Calculated properties

DFT (r2SCAN) gives the (102) facet of C1 N1 Sn2 Zr4 (Pmma, orthorhombic) a surface energy σ of 1.60 J/m².